First-principles data

MnGa2S4 [I-4] was studied in r2SCAN+rVV10, where its E_f equals -0.92 eV per atom. Within r²SCAN, a Ca1 Cu1 Pd1(211) slab [Imma] is found to have a work function of 3.19 eV. Y2NiGaSi5 [Amm2] was studied in r²SCAN, where its magnetic moment equals 0.00 μB/atom. Within HSE, Nb1 O7 Sb3 [C222_1] is found to have a theoretical Eg of 2.08 eV. B2 Ba2 Cl1 Ho1 O6 [P2_1/m] was studied in HSE (remark: 4f levels left out), where its theoretical smallest direct band-gap energy Eg,dir equals 5.98 eV. Within r²SCAN, Ge4 Os5 Zn1 [P4/mmm] is found to have an E_f of 0.23 eV per atom. Within r²SCAN, an ordered PtSe0.25S0.75(114) slab [P-4m2] is found to have a surface energy σ of 1.04 J/m². A neutral missing Cu atom (v_Cu) in Cu2 S3 Se1 Si1 Zn1 [Pc] (at the Cu-rich extreme) was studied in r²SCAN, where its defect formation energy equals 0.53 eV. Within r²SCAN, Cu2 Ge1 Se1 Te2 [Cc] (elements: metals) is found to have an E_form of the lowest-energy stoichiometric antisite pair of 0.69 eV. Co1 O3 Te1 [Pnma] was studied in r²SCAN, where its compression modulus equals 101 GPa. Within r²SCAN, a Mg1 Zr8(001) slab [I4/mmm] is found to have a work function of 3.51 eV. Within HSE, K1 Na1 Se1 [Pnma] is found to have a theoretical Eg of 3.11 eV. Zr3GaO [Cmcm] was studied in r2SCAN+rVV10, where its magnetic moment equals 0.00 μB/atom. Within B3LYP, Zn16Ga8PO16N7 [Pm] is found to have an E_f of -1.24 eV per atom. O32 Pb1 Si8 Zn15 [P1] was studied in r2SCANh, where its E_f equals -2.25 eV per atom. Within r²SCAN, C14 ZrAl2 [P63/mmc] is found to have an energy of oxygen adsorption with the regularized-restored SCAN (r²SCAN) functional of -2.558 eV.